{"formula": "MoO₃", "case": "two-dimensional structure, biaxially strained in plane by -0.75%", "xc": "PBE", "E_vac − E_VBM [eV]": 8.4}